{"compound": "triclinic SrZnSn(PO4)2", "space_group": "P-1, triclinic", "method": "DFT (r2SCAN)", "average Bader volume of Sr [Å³]": 17.6, "average Bader volume of Zn [Å³]": 11.3, "average Bader volume of Sn [Å³]": 22.1, "average Bader volume of P [Å³]": 2.8, "average Bader volume of O [Å³]": 16.2}
{"compound": "triclinic C12H9BrN2", "space_group": "P-1, triclinic", "method": "r2SCAN+rVV10", "hole effective mass mh* at 14° to the [1−11] axis [m_e]": 7.6, "hole effective mass at 5° from the b axis [m_e]": 16, "hole effective mass at 18 degrees from the direction perpendicular to the bc plane [m_e]": 30}
{"compound": "tetragonal LaGa4", "space_group": "I4/mmm, tetragonal", "method": "DFT (r2SCAN)", "N_5d(EF) of La in states/(eV·La atom)": 0.40, "N_4f(EF) of La in states/(eV·La atom)": 0.14, "N_4s(EF) of Ga in states/(eV·Ga atom)": 0.054, "N_4p(EF) of Ga in states/(eV·Ga atom)": 0.17}
{"compound": "Ti(NO3)4", "space_group": "P21/c", "method": "r2SCAN+rVV10", "effective mass of electrons normal to the (100) plane [m_e]": 34}
{"compound": "orthorhombic Ag3MnF8", "space_group": "C222, orthorhombic", "method": "r2SCAN+U", "N_4d(EF) of Ag in states/(eV·Ag atom)": 1.26, "N_3d(EF) of Mn in states/(eV·Mn atom)": 0.070, "N_2p(EF) of F in states/(eV·F atom)": 0.22}
{"compound": "Na2LiAs", "space_group": "P63/mmc", "method": "DFT (r2SCAN)", "effective mass of electrons in the (001) plane [m_e]": 0.18, "effective mass of electrons along the crystallographic c axis [m_e]": 0.13}
{"compound": "triclinic Fe2NbV3(PO4)6", "space_group": "P1, triclinic", "method": "r2SCAN+U", "atomic volume [Å3/atom]": 12.4}
{"compound": "rhombohedral KLu(SeO4)2", "space_group": "R-3, rhombohedral", "method": "DFT (r2SCAN)", "distance between the nearest selenium and oxygen atoms [Å]": 1.61, "distance between the nearest lutetium and oxygen atoms [Å]": 2.21, "distance between the nearest potassium and oxygen atoms [Å]": 3.04}
{"compound": "orthorhombic AuScSnTe3", "space_group": "Cmcm, orthorhombic", "method": "r2SCAN+rVV10", "intensity reflection coefficient at 450 nm [%]": 51, "intensity reflection coefficient at 550 nm [%]": 52, "intensity reflection coefficient at 633 nm [%]": 51, "intensity reflection coefficient at 650 nm [%]": 51}
{"compound": "hexagonal Hf4GeC3", "space_group": "P63/mmc, hexagonal", "method": "DFT (r2SCAN)", "5d-projected electron count per Hf site in the occupied bands": 2.9, "4s-projected electron count per Ge site in the occupied bands": 1.4, "barycentre of the filled part of the Ge 4s band referenced to the Fermi energy [eV]": -8.91, "4p-projected electron count per Ge site in the occupied bands": 2.9, "barycentre of the filled part of the Ge 4p band referenced to the Fermi energy [eV]": -3.08, "2p-projected electron count per C site in the occupied bands": 3.3}
{"compound": "tetragonal CaRh2Zn9", "space_group": "I41/amd, tetragonal", "method": "DFT (r2SCAN)", "average Bader volume of Ca [Å³]": 14.4, "average Bader volume of Rh [Å³]": 19.4, "average Bader volume of Zn [Å³]": 14.9}
{"compound": "tetragonal SrPt2GeSi", "space_group": "P4/nmm, tetragonal", "method": "DFT (r2SCAN)", "enthalpy of formation [eV atom⁻¹]": -0.91}